DFT results

According to evGW@r²SCAN, Cs2AgTlCl2F4 (I4/mmm) has a calculated band gap of 3.64 eV.
At the SevenNet-l3i5 (machine-learned potential) level, ordered K₀.₅Rb₀.₅ClF (Cmcm, No. 63) shows a bulk modulus K of 16 GPa.
At the mBEEF level, Mo1 Ru1 Ti2 (Fm-3m, No. 225) shows a DOS within ~0.2 eV of EF of 0.950 states/eV per atom and a mean Fermi speed of 4.807 10⁵ m/s.
At the r2SCAN level, Mg3RhAl3Si2 (P-62m) shows a cell volume per atom of 16.9 Å³ per atom.